DFT results

LDA predicts that a (0001)-oriented surface of delta-Al3Pd2 (d_slab = 10.4 Å) has a DOS near E_F (about ±0.2 eV) of 0.228 states/eV per atom.
LDA predicts that a (010) film of AgCa2Si (≈8-Å-thick layer with the outermost Ag substituted by Au, indices in the ordered crystal's lattice basis) has a DOS near E_F (about ±0.2 eV) of 0.491 states/eV per atom.
PBEsol gives the (100) surface of BaPtSi3 (I4mm) (8.8 Å film) (remark: doubtful) a DOS near E_F (about ±0.2 eV) of 0.384 states/eV per atom.
PBEsol predicts that the (010) surface of W3Ag2 (Fmmm) (4.4 Å film) has a DOS near E_F (about ±0.2 eV) of 0.620 states/eV per atom.
PBE predicts that a (11-20)-oriented surface of ordered Ta0.5Nb0.5C (No. 187) (d_slab = 7.6 Å) has a DOS near E_F (about ±0.2 eV) of 0.402 states/eV per atom.
LDA (VWN) predicts that a (100)-oriented surface of Au3Pd2 (No. 12) (d_slab = 12.1 Å) (remark: doubtful) has a DOS near E_F (about ±0.2 eV) of 0.495 states/eV per atom.
LDA gives NiTiSi2 (No. 31) a DOS near E_F (about ±0.2 eV) of 0.344 states/eV per atom.
BLYP gives a (010)-oriented surface of NiSi (No. 59) (d_slab = 4.9 Å) a DOS near E_F (about ±0.2 eV) of 0.525 states/eV per atom.
PBE gives a (11-20)-oriented surface of CrTiC2 (No. 166) (d_slab = 8.8 Å) (remark: doubtful) a DOS near E_F (about ±0.2 eV) of 0.445 states/eV per atom.
LDA predicts that a (111)-oriented surface of CaF2-type CoSi2 (d_slab = 15.3 Å) has a DOS near E_F (about ±0.2 eV) of 0.458 states/eV per atom.
PBE+D3(BJ) predicts that a sheet of NbMoS4 (Cm) (1 layer) has a DOS near E_F (about ±0.2 eV) of 0.490 states/eV per atom.
PBE gives a (0001)-oriented surface of ZnIr2Si2 (No. 164) (d_slab = 5.5 Å) a DOS near E_F (about ±0.2 eV) of 0.298 states/eV per atom.
PW91 gives PtCoSi2 (No. 26) a DOS near E_F (about ±0.2 eV) of 0.226 states/eV per atom.
r2SCAN+rVV10 gives a (11-20)-oriented surface of hR6-CaSi2 (d_slab = 3.9 Å) a DOS near E_F (about ±0.2 eV) of 0.443 states/eV per atom.
r2SCAN+rVV10 gives a (10-10)-oriented surface of RuMoP (No. 189) (d_slab = 5.2 Å) a DOS near E_F (about ±0.2 eV) of 1.134 states/eV per atom.
PBE gives a (001)-oriented surface of Cu2Co (No. 139) (d_slab = 16.9 Å) a DOS near E_F (about ±0.2 eV) of 0.855 states/eV per atom, a DOS spin polarization near E_F of -61.50 % and a maximum local spin moment of 1.687 μ_B.
PW91 predicts that a (010) film of Cu5Ni (~11 Å thick, outermost Cu replaced by Au) has a DOS near E_F (about ±0.2 eV) of 0.368 states/eV per atom.
PBE gives a (100)-oriented surface of Ni3CoFe2 (No. 5) (d_slab = 6.1 Å) a DOS near E_F (about ±0.2 eV) of 1.161 states/eV per atom, a DOS spin polarization near E_F of -68.00 % and a maximum local spin moment of 2.849 μ_B.
LDA gives a (010)-oriented surface of NiCoGeSi (No. 26) (d_slab = 5.8 Å) a DOS near E_F (about ±0.2 eV) of 0.492 states/eV per atom.
r2SCAN gives the (110) surface of CoAl7 (P2/m) (9.6 Å film) (remark: doubtful) a DOS near E_F (about ±0.2 eV) of 0.393 states/eV per atom.
rev-vdW-DF2 gives a (110)-oriented surface of NiCoRuGe6 (No. 44) (d_slab = 6.6 Å) (remark: doubtful) a DOS near E_F (about ±0.2 eV) of 0.432 states/eV per atom.
optB88-vdW predicts that a (0001)-oriented surface of α-Ti (No. 194) (d_slab = 6.8 Å) has a DOS near E_F (about ±0.2 eV) of 1.908 states/eV per atom.
PBEsol gives SnGe4C (No. 156) a DOS near E_F (about ±0.2 eV) of 0.194 states/eV per atom.
r2SCAN+rVV10 predicts that a (010)-oriented surface of TiHfN (No. 65) (d_slab = 3.7 Å) has a DOS near E_F (about ±0.2 eV) of 0.972 states/eV per atom.